(301) Hf3Ge2 surface in No. 127 / DFT-PBEsol / specific surface energy: 2.2 J/m2
(001) ZnAg2SiTe4 surface in No. 121 / r²SCAN+rVV10 / specific surface energy: 0.4 J/m2
SrInSnH in P3m1, (01-11) surface / r²SCAN+rVV10 (remark: may be polar) / specific surface energy: 0.8 J/m2
(130) ZnBaOSe surface in No. 63 / DFT-r2SCAN / specific surface energy: 0.5 J/m2